{"compound": "LaIr2GeSi", "space_group": "I4mm", "system": "(100) surface, 4.1 Å film", "method": "vdW-DF3-opt2", "calculated energy band gap [eV]": 0.0}
{"compound": "KAg₃ZrS₄", "space_group": "P4̄3m", "method": "HSE06 hybrid DFT", "calculated energy band gap [eV]": 2.4}
{"compound": "Co₃PtNi₂", "system": "slab model of the (100) surface, ca. 11 Å thick, in the ordered crystal's own setting", "method": "HSE06 hybrid DFT", "calculated energy band gap [eV]": 0.0}
{"compound": "Hf2Se", "space_group": "P63/mmc", "system": "(0001) surface, 12.2 Å film", "method": "HSE06 hybrid DFT", "calculated energy band gap [eV]": 0.0}
{"compound": "(110)-oriented MgNbRuAl surface", "space_group": "F4̄3m", "system": "t_film = 13.3 Å", "method": "HISS", "calculated energy band gap [eV]": 0.0}
{"compound": "(110)-oriented Ru₂NiCu surface", "space_group": "P4/mmm", "system": "t_film = 7.2 Å", "method": "r2SCAN+rVV10", "calculated energy band gap [eV]": 0.0}
{"compound": "(100)-oriented PdZrAs₂ surface", "space_group": "P4/nmm", "system": "t_film = 5.8 Å", "method": "MGGAC", "calculated energy band gap [eV]": 0.0}
{"compound": "InAlBP3", "space_group": "P3m1", "method": "HSE06 hybrid DFT", "calculated energy band gap [eV]": 0.9}